{"formula": "Au₄In₂SnSb", "sg": "#139", "case": "(100) slab, 5.6 Å film", "xc": "HISS", "remark": "doubtful", "electron work function [eV]": 4.49}
{"formula": "ScIrAu₂", "sg": "#123", "case": "Ti_Sc, 1 in 8", "xc": "SG4", "remark": "doubtful: it includes the strain energy of another functional's geometry", "substitutional energy [eV]": 1.11}
{"formula": "Li₃LaAt₆", "sg": "#5", "case": "neutral V_Li (site 3 of 3), 30-atom cell", "xc": "HSE06 hybrid DFT", "calculated largest spacing between adjacent energy levels near the Fermi level [eV]": 3.636, "calculated ε(lowest unoccupied) − ε(highest occupied) [eV]": 0.000}
{"formula": "Cu₃SbSe₄", "sg": "#25", "xc": "GGA-PBEsol", "electronic density of states near the Fermi level (within about 0.4 eV) [states/eV per atom]": 0.518}
{"formula": "Na2PtS2", "sg": "Immm", "xc": "HSE06 hybrid DFT", "calculated band gap [eV]": 1.79}
{"formula": "HfNi₂Si₂", "sg": "#139", "case": "Li_Ni, 1 in 10", "xc": "HSE06 hybrid DFT", "electronic density of states near the Fermi level (within about 0.4 eV) [states/eV per atom]": 0.330}
{"formula": "Sc₂HfIr₂", "sg": "#164", "case": "(112̄0) slab, 6.7 Å film", "xc": "optB88-vdW", "electronic density of states near the Fermi level (within about 0.2 eV) [states/eV per atom]": 0.896}
{"formula": "Zr2O", "sg": "P-31m", "case": "neutral Zr vacancy, 27-atom cell, Zr-rich", "xc": "PET-OMat-S (machine-learned potential)", "formation enthalpy [eV]": 1.96}